rock salt indium(III) nitride (space group No. 225), silver dopant on an indium site (Ag_In), 1 in every 16 substituted by r²SCAN → ΔE_sub 3.21 eV
MgLu2TiO6 (space group No. 14), scandium dopant on a titanium site (Sc_Ti), 1 in every 4 substituted by GGA-PBEsol → ΔE_sub 2.13 eV
HfNb2Mo3 (space group No. 123), scandium dopant on a niobium site (Sc_Nb), 1 in every 8 substituted by HSE → ΔE_sub 1.48 eV
CaTiSb2 (space group No. 166), gallium dopant on a titanium site (Ga_Ti), 1 in every 7 substituted by PET-OMAD-S (machine-learned potential) → ΔE_sub 1.51 eV
1T-silicon ditelluride, sodium dopant on a silicon site (Na_Si), 1 in every 9 substituted by rev-vdW-DF2 → ΔE_sub 0.09 eV
C15 NbCr2 (space group Fd-3m), Zr substituting for Cr, 1 in 16 by GGA-PBEsol → ΔE_sub 1.28 eV
NaBH3 (space group No. 2), lithium dopant on a sodium site (Li_Na), 1 in every 12 substituted by PBEsol+D3 (remark: doubtful: it includes the strain energy of another functional's geometry) → ΔE_sub 0.05 eV
FeAlGe (space group No. 131), cobalt dopant on an iron site (Co_Fe), 1 in every 8 substituted by HSE → ΔE_sub -1.13 eV
aluminum orthovanadate (space group No. 12), germanium dopant on a vanadium site (Ge_V), 1 in every 6 substituted by WC (remark: doubtful: it includes the strain energy of another functional's geometry) → ΔE_sub 5.52 eV
titanium trisulphide (space group No. 11), aluminum dopant on a sulfur site (Al_S) (site 2 of 3), 1 in every 24 substituted by SevenNet-l3i5 (machine-learned potential) (remark: doubtful: it includes the strain energy of another functional's geometry) → ΔE_sub 0.38 eV
NaHf2VF11 (space group C2/m), O substituting for F (site 1 of 5), 1 in 22 by r²SCAN+D3(BJ) (remark: doubtful: it includes the strain energy of another functional's geometry) → ΔE_sub 0.75 eV
CaTl2O4 (space group No. 63), magnesium dopant on a calcium site (Mg_Ca), 1 in every 6 substituted by r²SCAN → ΔE_sub 1.86 eV